DFT results

crystal	system	functional	remark	result
β-Si3N4(0001) with 6.0 NH2 and 6.0 NH per nm²	recoil ejection of N from the surface, kick along the outward normal to the N atom, which has 3 N-Si bonds to the surface and lies 2.10 Å below the highest atom, 1.50 nm² cell at 0 K, one trajectory after a recoil of 13.11 eV, the departing fragment being the kicked atoms with any ligands that hung on them, less any that have broken away	r²SCAN molecular dynamics	-	rise of the departing fragment (at 4.08 fs) 0.54 Å; rise of the departing fragment (at 8.67 fs) 1.07 Å; rise of the departing fragment (at 13.68 fs) 1.50 Å; rise of the departing fragment (at 23.83 fs) 2.02 Å; rise of the departing fragment (at 38.83 fs) 2.51 Å; rise of the departing fragment (at 67.33 fs) 3.01 Å
Si₀.₅Ge₀.₅(100) with OH on each dimer's Si and H on its Ge, alternating sides along the row	recoil ejection of GeH from the surface, GeH given 8.597 eV along the outward surface normal as one unit, bound by 3 Ge-Si bonds, Ge 2.14 Å beneath the top atom, 1.22 nm² cell, T = 0 K, one MD run, leaving fragment counted as the kicked atoms and any ligands that stayed on them, without those that detached	r²SCAN molecular dynamics	-	rise of the departing fragment (at 11.8 fs) 0.55 Å; rise of the departing fragment (at 23.8 fs) 1.05 Å; rise of the departing fragment (at 37.3 fs) 1.51 Å; rise of the departing fragment (at 56.15 fs) 2.01 Å; rise of the departing fragment (at 81.43 fs) 2.51 Å; rise of the departing fragment (at 112.32 fs) 3.01 Å
(101̄0) surface of wurtzite ZnO, originally clean, then F-substituted (O replaced by 2 F, 0.7 per nm²)	recoil ejection of Zn from the surface, kick along the outward normal to the Zn atom, which has 2 Zn-O and 2 Zn-F bonds to the surface and lies 1.36 Å below the highest atom, 1.34 nm² cell at 0 K, one trajectory after a recoil of 9.324 eV, the departing fragment being the kicked atoms with any ligands that hung on them, less any that have broken away	r²SCAN molecular dynamics	-	rise of the departing fragment (at 117.8 fs) 3.55 Å; rise of the departing fragment (at 144.04 fs) 4.04 Å
clean W(110) + 7.1 Cl/nm²	recoil ejection of W from the surface, kick along the outward normal to the W atom, which has 10 W-W and 2 W-Cl bonds to the surface and lies 1.93 Å below the highest atom, 0.85 nm² cell at 0 K, one trajectory after a recoil of 13.18 eV, the departing fragment being the kicked atoms with any ligands that hung on them, less any that have broken away	r²SCAN molecular dynamics	-	rise of the departing fragment (at 157.51 fs) 3.51 Å; rise of the departing fragment (at 202.17 fs) 4.02 Å; rise of the departing fragment (at 260.22 fs) 4.52 Å; rise of the departing fragment (at 367.31 fs) 5.00 Å
α-Al₂O₃(0001) originally bare, then O → 2 F substitution at 7.3 per nm²	recoil ejection of AlF from the surface, single trajectory, 8.51 eV kick to the whole AlF group along the outward normal (1 Al-O and 2 Al-F surface bonds, Al 0.88 Å below the topmost atom), 1.37 nm² cell at 0 K, fragment taken as the kicked atoms with the ligands they carried, less any lost on the way	r²SCAN molecular dynamics	-	rise of the departing fragment (at 8.84 fs) 0.51 Å; rise of the departing fragment (at 19.64 fs) 1.03 Å; rise of the departing fragment (at 33.35 fs) 1.53 Å; rise of the departing fragment (at 54.24 fs) 2.02 Å; rise of the departing fragment (at 77.17 fs) 2.51 Å; rise of the departing fragment (at 112.55 fs) 3.02 Å
amorphous HfO₂ initially with 6.7 OH per nm², after 0.8 per nm² of the OH were replaced with F	recoil ejection of HfF from the surface, HfF given 15.4 eV along the outward surface normal as one unit, bound by 6 Hf-O bonds, Hf 1.67 Å beneath the top atom, 1.19 nm² cell, T = 0 K, one MD run, leaving fragment counted as the kicked atoms and any ligands that stayed on them, without those that detached	r²SCAN molecular dynamics	may be off, as the trajectory didn't conserve energy well; a learned potential made the glass	rise of the departing fragment (at 137.63 fs) 3.50 Å; rise of the departing fragment (at 170.62 fs) 4.00 Å; rise of the departing fragment (at 200.13 fs) 4.51 Å; rise of the departing fragment (at 228.26 fs) 5.02 Å; rise of the departing fragment (at 258.12 fs) 5.50 Å
clean Cu(111) + 6.1 H/nm²	recoil ejection of CuH from the surface, CuH with its shared ligands kicked outward normal to the surface, its Cu bonded to 9 surface Cu and 1 surface H atoms, its H atoms making 2 bonds to surface Cu, Cu 0.94 Å under the uppermost atom, 0.66 nm², 0 K, one run at 5.365 eV recoil, fragment being the kicked atoms carrying any ligands that held on, minus any that split away	r²SCAN molecular dynamics	-	rise of the departing fragment (at 13.99 fs) 0.55 Å; rise of the departing fragment (at 27.11 fs) 1.04 Å; rise of the departing fragment (at 40.22 fs) 1.52 Å; rise of the departing fragment (at 55.62 fs) 2.01 Å; rise of the departing fragment (at 75.42 fs) 2.53 Å; rise of the departing fragment (at 99.62 fs) 3.02 Å
HCl-treated Si(110) (starting termination of one H per top Si, uptake of 2.4 HCl per nm²)	recoil ejection of SiHCl2 from the surface, kick along the outward normal to the group SiHCl2 as a whole, which has 1 Si-Si bond to the surface and whose Si lies 1.19 Å below the highest atom, 1.25 nm² cell at 0 K, one trajectory after a recoil of 6.352 eV, the departing fragment being the kicked atoms with any ligands that hung on them, less any that have broken away	r²SCAN molecular dynamics	-	rise of the departing fragment (at 145.99 fs) 3.53 Å; rise of the departing fragment (at 187.79 fs) 4.00 Å